DFT results

At the HSE06 level, Au4InSn2 (Pbam) (remark: doubtful) shows a density of states within about 0.4 eV of the Fermi level of 0.268 states/eV per atom.
According to r2SCAN, Sr4Au2O (I4/mmm) has a density of states within about 0.4 eV of the Fermi level of 0.485 states/eV per atom.
At the r2SCAN level, O_N in SrCa2ZnN (Pmmm) (substitution level 1/6) shows a density of states within about 0.4 eV of the Fermi level of 0.630 states/eV per atom.
At the r²SCAN+rVV10 level, neutral V_Cu in CuNi3Sn2Sb (Cm) (cell size N_atoms = 35) shows a density of states within about 0.4 eV of the Fermi level of 0.447 states/eV per atom.
According to HSE06, Lu_Sn in hexagonal Ni3Sn (substitution level 1/6) has a density of states within about 0.4 eV of the Fermi level of 0.399 states/eV per atom.
At the r2SCAN level, neutral V_Ga (4-fold site) in Ca2Pd4Ga3Sb (P-4m2) (cell size N_atoms = 30) shows a density of states within about 0.4 eV of the Fermi level of 0.446 states/eV per atom.
At the OFR2 level, Cu_Au (3-fold site) in Sr3Au4Al2 (C2/m) (substitution level 1/12) shows a density of states within about 0.4 eV of the Fermi level of 0.542 states/eV per atom.
According to HLE17, neutral V_N (site 1 of 7) in Zr4Mo4CN7 (Pm) (cell size N_atoms = 32) has a density of states within about 0.4 eV of the Fermi level of 0.444 states/eV per atom.
At the r2SCAN level, neutral Vac_Se (next to 2 Hf and 1 Ti) in a sheet of HfTiVSe6 (cell size N_atoms = 27) (remark: doubtful: the average over energy may be far from the value at the Fermi level itself, and can even change the other way) shows a density of states within about 0.4 eV of the Fermi level of 0.251 states/eV per atom.
According to PBEsol, a neutral vanadium antisite on the scandium site in ScV2Ga4 (I4/mmm) (cell size N_atoms = 28) has a density of states within about 0.4 eV of the Fermi level of 0.574 states/eV per atom, a spin polarisation near the Fermi level of 3.89 %, a net spin moment of the cell of 0.679 μB and a largest spin moment on one atom of 1.079 μB.
At the GAM level, Ta2Pt9Ni (P4/mmm) shows a density of states within about 0.4 eV of the Fermi level of 0.756 states/eV per atom, a spin polarisation near the Fermi level of -41.83 % and a largest spin moment on one atom of 0.807 μB.
At the HSEsol level, YRuPO (P4/nmm) shows a density of states within about 0.4 eV of the Fermi level of 0.210 states/eV per atom.
At the r2SCAN level, Pd5AuCu2 (I4/mmm) shows a density of states within about 0.4 eV of the Fermi level of 0.818 states/eV per atom.
At the r2SCAN level, neutral V_W in W3Mo3RuIr (R3) (cell size N_atoms = 32) shows a density of states within about 0.4 eV of the Fermi level of 0.908 states/eV per atom.
At the vdW-DF-cx level, CoNiInSb (Pmma) shows a density of states within about 0.4 eV of the Fermi level of 0.729 states/eV per atom, a spin polarisation near the Fermi level of -31.09 % and a largest spin moment on one atom of 0.714 μB.
According to LDA+SOC, RhPt2CuNi4 (I4/mmm) has a density of states within about 0.4 eV of the Fermi level of 1.673 states/eV per atom, a largest spin moment on one atom of 0.061 μB and a largest orbital moment on one atom, in size of 0.007 μB.